First-principles data

Crystal; Space group; System; Theory; Remark; Result
Cs4Fe4TeI15; No. 1; -; TASK; not the ground state; largest atomic spin magnetic moment 3.854 Bohr magnetons
MgHg2S3; Cmc21; (100) surface, 18.4 Å film; GGA-PBEsol; -; ionization energy 6.0 eV
ilmenite-type ZnSnO3; R-3; Be substituting for Zn, 1 in 8; PET-OMAD-S (machine-learned potential); -; substitution energy E_sub -1.3 eV
LaNiO6At; P312; -; SCAN0; -; computed highest occupied to lowest unoccupied eigenvalue gap 2.201 eV
Au4GeSb3; No. 221; -; HSE06 hybrid DFT; -; density of states N(E) averaged over approximately EF ± 0.4 eV 0.381 states/eV per atom
ordered HfS0.5Se1.5; No. 10; two-dimensional structure, 1 monolayer; PET-OMat-S+D3(BJ) (machine-learned potential); -; cleaving energy 0.4 J/m2
LaPdGa2Si; No. 44; -; GGA-PBEsol; -; volume per atom 18 Å^3/atom
Ga4TeSeS2; Pm; sheet, 3 layers; DFT-LDA; doubtful; ionization energy 5.2 eV
LaPd4Sn6; -; slab cut parallel to the (001) plane, thickness ≈ 10 Å, indices referred to the ordered cell, In substituted for the outermost Sn; r2SCAN meta-GGA; -; density of states N(E) averaged over approximately EF ± 0.2 eV 0.557 states/eV per atom
KLiSO4; P63; P substituting for O (2-fold site), 1 in 24; SevenNet-0 (machine-learned potential); -; substitution energy E_sub 4.8 eV
MnGe4Se5; No. 79; -; optPBE-vdW; -; largest atomic spin magnetic moment 4.176 Bohr magnetons
TiAgCuAl9; No. 99; neutral Ag_Al (next to 8 Al and 4 Ti), supercell of 24 atoms; mBEEF; -; density of states N(E) averaged over approximately EF ± 0.4 eV 0.422 states/eV per atom
BaV2F6; No. 162; (11-20) face, 5.5 Å slab; GGA-PBEsol; not the ground state; specific surface energy 0.5 J/m2
Y3Se2; No. 164; -; HSE06 hybrid DFT; -; density of states N(E) averaged over approximately EF ± 0.4 eV 0.579 states/eV per atom
ordered In0.375Ga0.125Al0.5P; No. 156; neutral Ga_In (site 1 of 3), 48-atom supercell, elemental reference states; OFR2; doubtful: it includes the strain energy of another functional's geometry; formation enthalpy -0.4 eV
Rb4CuSi2O7; P-1; neutral O interstitial, 28-atom cell; optPBE-vdW; doubtful; computed maximum bandgap in the neighbourhood of the Fermi energy 1.183 eV